Simulation summary

cubic Mo in Im-3m, (111) equi-biaxial tensile straining with free Poisson relaxation perpendicular to the plane
functional: r²SCAN
remark: past the first instability in r2SCAN
mean in-plane true stress (at 18% biaxial strain): 39.5 GPa
mean in-plane true stress (at 20% biaxial strain): 39.4 GPa
mean in-plane true stress (at 22% biaxial strain): 39.1 GPa
mean in-plane true stress (at 24% biaxial strain): 38.3 GPa

reaction CH3OH* → CH3* + OH* on Ru(0001) precovered with 1.9 (EtCp) per nm², supercell area of 1.59 nm²
functional: r²SCAN+rVV10//rev-vdW-DF2
remark: not checked against measurements
reaction energy (each species adsorbed separately): -1.05 eV

Si(111) slab whose topmost Si atoms each carry one H, reaction Si-H* + SiH2(NEt2)2 → Si-SiH2(NEt2)* + HNEt2 (ligand exchange on a hydrogen-ended surface), cell area 1.15 nm²
functional: HSE06-D3(BJ)//r²SCAN+rVV10 with a ωB97M-V cluster correction
remark: not checked against measurements
adsorption energy before reaction (negative if bound): -0.69 eV
reaction energy (from the separated reactants to the separated products): 0.20 eV
reaction energy (from the separated reactants to the adsorbed products, before desorption): -0.19 eV
desorption energy of the gaseous product: 0.40 eV

monoclinic InGaZnO₄ in P2/m, Re_Ga defect, ordered cations, spin moment of 0 μB in the +4 charge state and 1 μB in the +3 charge state
functional: r²SCAN
remark: one charge would lose its carrier to a band; such values missed their lab check
relaxation energy (charge +4, from the geometry of charge +3): 0.76 eV
Huang Rhys factor (charge +4, from the geometry of charge +3): 21
effective phonon energy (charge +4, along the +4/+3 configuration coordinate): 28 meV
relaxation energy (charge +3, from the geometry of charge +4): 0.86 eV
Huang Rhys factor (charge +3, from the geometry of charge +4): 24
effective phonon energy (charge +3, along the +4/+3 configuration coordinate): 30 meV

a-SiO₂ (4.1 OH/nm²), HfCl4 adsorbed on a full inhibitor layer of (3-aminopropyl)triethoxysilane (bound by APTES + H* → SiC7H18NO2* + C2H6O; 1.4 per nm²), surface cell area 1.45 nm²
functional: transition-state theory on rev-vdW-DF2//r²SCAN+rVV10
remark: not checked against measurements; one patch of a glass that a learned potential made; the slab has a lower form; with estimated vibrations
Arrhenius activation energy of molecular desorption (250 °C): 0.64 eV
log10 of the rate constant of molecular desorption in s⁻¹ (150 °C): 10.3
log10 of the rate constant of molecular desorption in s⁻¹ (250 °C): 11.8
log10 of the rate constant of molecular desorption in s⁻¹ (350 °C): 12.8

a-HfO₂ (6.7 OH/nm²), methylsilane adsorbed, surface cell area 1.19 nm²
functional: transition-state theory on rev-vdW-DF2//r²SCAN+rVV10
remark: not checked against measurements; one patch of a glass that a learned potential made
Arrhenius activation energy of molecular desorption (250 °C): 0.38 eV
log10 of the rate constant of molecular desorption in s⁻¹ (150 °C): 11.0
log10 of the rate constant of molecular desorption in s⁻¹ (250 °C): 11.9
log10 of the rate constant of molecular desorption in s⁻¹ (350 °C): 12.5
log10 of the rate constant of molecular desorption in s⁻¹ (450 °C): 12.9

orthorhombic TiSi₂ in Fddd, unsupported 0.43-nm-thick nanosheet with (001) faces, made, slab of 2 atomic planes, indexed with a shortest and c longest
functional: PBEsol on rescaled r²SCAN geometries
remark: this method missed its lab check on elements' work functions
work function: 4.03 eV